{"compound": "InGaZnO4 (amorphous)", "system": "O atom (neighbours Ga at 1.94 Å (which has 5 O), In at 2.08 Å (6 O), Zn at 2.12 Å (5 O), In at 2.39 Å (6 O); 2.18 Å from the defect) at an O vacancy (charge +2; the missing O was bonded to 1 In and 3 Zn; nearest metals Zn at 2.0 Å, Zn at 2.1 Å, In at 2.3 Å, Zn at 2.6 Å and In at 3.2 Å)", "method": "r2SCAN with a full core hole", "remark": "such values missed their lab check; a learned potential made the glass", "shift of the onset of the O K-edge absorption (relative to the same atom without the defect) [eV]": 0.20, "shift of the centroid of the O K-edge absorption (relative to the same atom without the defect) [eV]": 0.16}